{"compound": "subsurface interstitial H beneath the ferromagnetic Co(0001) surface", "system": "the most weakly bound atom of an adsorbed layer of 10.5 H atoms/nm² (5 per cell), with the others left on the surface, most stable site up to 2.15 Å deep", "method": "r2SCAN+rVV10 on rescaled rev-vdW-DF2 geometries", "remark": "the same calculation in rev-vdW-DF2 missed its lab check on pure metals", "energy relative to H on the surface [eV]": 0.66}
{"compound": "isolated Al adatom on Ta(110) under 1.5% biaxial compressive strain", "method": "r2SCAN+rVV10", "remark": "this method missed its lab check on metal adatoms", "adsorption energy from the free atom (negative if bound) [eV]": -4.015}
{"compound": "amorphous 4:1:1 indium-gallium-zinc oxide", "system": "O atom (bonded to 3 In; 3.71 Å from the defect) at interstitial H (charge -1; as H on metal; nearest metals Zn at 1.7 Å, In at 1.8 Å, Ga at 2.8 Å, In at 3.3 Å and In at 3.4 Å)", "method": "HSE06 on r2SCAN geometries", "remark": "such values missed their lab check; a learned potential made the glass; usually not the lowest form at this charge", "quadrupole coupling C_Q of ¹⁷O [MHz]": 4.82}
{"compound": "zirconium disilicide (ZrSi₂)", "space_group": "No. 63", "system": "free-standing (010) slab, 3.22 nm thick,, 21 atomic layers, both faces Si-terminated and cut 2.14 Å above the next Zr layer, 300 K, current along [100]", "method": "r²SCAN", "remark": "not checked against measurements", "ballistic conductance per width (Fermi level shifted by -0.2 eV) [G₀/nm]": 15.2, "ballistic conductance per width (Fermi level shifted by -0.1 eV) [G₀/nm]": 14.7, "ballistic conductance per width (Fermi level shifted by +0.1 eV) [G₀/nm]": 15.1, "ballistic conductance per width (Fermi level shifted by +0.2 eV) [G₀/nm]": 17.3}